Computed values

Pt2NiCu3 (space group No. 164), (0001) in-plane biaxial strain of +1% / PBEsol / magnetization M: 0.15 Bohr magnetons per atom
Fe4Pt3Pd (space group Cmmm) / r2SCAN / magnetization M: 1.77 Bohr magnetons per atom
VSn3S7Se (space group No. 156), (0001) in-plane biaxial strain of -2% / r2SCAN / magnetization M: 0.09 Bohr magnetons per atom
Ti2TaVO8 (space group Pmm2), +3% shear strain between [100] and [001] / PBE / magnetization M: 0.13 Bohr magnetons per atom